crystal & space group & functional & result \\
\hline
Zn8NiTa15N32 & C2 & r2SCANh & crystallographic density D$_{x}$ 9.47 g cm⁻³; E$_{hull}$ (compound itself excluded from the hull) 93 meV per atom \\
BeCl$_{4}$Tl$_{2}$ & P2$_{1}$/m & r2SCAN+rVV10 & crystallographic density D$_{x}$ 5.13 g cm⁻³; E$_{hull}$ (compound itself excluded from the hull) -9 meV per atom; energy of cohesion 3.45 eV per atom \\
Ta3Cu2N & P4132 & DFT-r2SCAN & crystallographic density D$_{x}$ 14.01 g cm⁻³; E$_{hull}$ (compound itself excluded from the hull) 62 meV per atom; energy of cohesion 6.56 eV per atom; DOS at E$_{F}$ 0.62 per eV per atom \\
GeN$_{2}$OZn$_{2}$ & P6$_{3}$mc & DFT-r2SCAN & crystallographic density D$_{x}$ 5.97 g cm⁻³; E$_{hull}$ (compound itself excluded from the hull) 2 meV per atom; energy of cohesion 3.97 eV per atom \\